Computed values

Task: estimate the r2SCAN+rVV10 result for ordered MgPbSe0.5Te1.5 in P-4m2, tetragonal.
Answer: hole mass (harmonic mean over directions) 0.920 m_e

Measurements on CuInS2 (chalcopyrite, I-42d) find a thermal conductivity of 0.037 W/(cm K).
Q: What does DFT-PBEsol give for copper indium sulfide in R3m, rhombohedral?
A: The lowest optical phonon at the zone centre (negative if imaginary) is 43.57 cm⁻¹ and the lattice thermal conductivity across the c axis at 300 K is 6.130 W/(m K).

Task: estimate the DFT (LDA) result for Cd2SiTe4 in I-42m, tetragonal.
Answer: theoretical band gap 1.5 eV

Task: estimate the BEEF-vdW result for ordered NbTe0.5Se1.5 in P3m1, trigonal.
Answer: density of states within about 0.2 eV of the Fermi level 0.998 states/eV per atom

Task: estimate the DFT-PBEsol result for TiTe in Pnma.
Answer: density of states within about 0.2 eV of the Fermi level 0.688 states/eV per atom

Q: What does DFT-HSE06 give for ordered Ga0.8Al0.2As0.6Sb0.4 in R3m, rhombohedral?
A: The theoretical smallest direct gap is 0.391 eV.

Q: What does DFT-HSE06 give for Ba2CuAuO4 in P4/mmm, tetragonal?
A: The density of states within about 0.2 eV of the Fermi level is 0.310 states/eV per atom and the largest spin moment on one atom is 0.605 μB.

Q: What does DD-r2SCANH give for Ca2VAsO7 in Cm (+0.5% uniaxial strain along [100])?
A: The theoretical smallest direct gap is 7.111 eV.